Simulation summary

Formula; Space group; System; Functional; Remark; Result
GeO2 on Ge(001); -; "Ge atom (bonded to 3 O at 1.75 to 1.76 Å and 1 Ge at 2.47 Å; 1.4 Å from the defect's centre; 1.0 Å into the amorphous GeO2 from the interface) at an O vacancy (charge 0; 0.1 Å into the amorphous GeO2 from the interface) in a stack"; PBEsol ΔSCF on HSE06 geometries; "atoms' shifts narrowly missed their lab check; one small model of the interface"; "Ge 2p binding energy shift with respect to the same atom without the defect -0.65 eV; contribution of initial-state effects to the germanium 2p XPS shift compared with the same atom without the defect -0.02 eV; final-state component of the Ge 2p CLS vs. the same atom in the defect-free cell -0.63 eV"
cubic Y2O3; Ia-3; Ge on Y's site next to a vacancy of O, charge -3, on the Y site with 6 O at 2.25 to 2.33 Å, atom: Ge with 1 O at 1.94 Å and 2 Y at 2.81 to 2.88 Å, part of the defect; r2SCAN ΔSCF; such values missed their lab check; "Ge 2p core-level binding energy shift relative to substitutional Ge on the Y site in charge state +1 -4.91 eV; initial-state contribution to the Ge 2p core-level shift relative to substitutional Ge on the Y site in charge state +1 -3.65 eV; final-state screening term in ΔEB(Ge 2p) relative to Ge_Y(q = +1) -1.26 eV"
HfO2/SiO2 on Si0.5Ge0.5(001) strained to Si; -; "Ge atom (bonded to 3 Si at 2.37 to 2.40 Å and 1 Ge at 2.40 Å; 6.1 Å from the defect's centre; 7.4 Å into the Si0.5Ge0.5 from the Si0.5Ge0.5/SiO2 interface at the channel's upper face) at interstitial H (charge -1; 7.2 Å into the Si0.5Ge0.5 from the Si0.5Ge0.5/SiO2 interface at the channel's upper face) in a stack"; PBEsol ΔSCF on HSE06 geometries; "atoms' shifts narrowly missed their lab check; one small model of the interface; the alloy is an ordered stand-in"; "ΔEB(Ge 2p) with respect to the mean EB inside the Si0.5Ge0.5 without the defect -0.14 eV; initial-state part of ΔEB(Ge 2p) w.r.t. the mean EB of interior sites in Si0.5Ge0.5 with the defect absent -0.13 eV; final-state shift ΔE_fin(Ge 2p) relative to the defect-free Si0.5Ge0.5 interior mean -0.01 eV"
4H-silicon carbide; P63mc; defect pair of Ge substituting for Si and Ti substituting for Si, 4H polytype, charge 0, on the Si site with 4 C at 1.89 to 1.90 Å and the Si site with 4 C at 1.88 to 1.89 Å, atom: Ge with 4 C at 1.95 to 1.97 Å, part of the defect; HSE06 ΔSCF on r2SCAN geometries; such values missed their lab check; Ge 2p core-level binding energy shift relative to substitutional Ge on the Si site in charge state 0 0.01 eV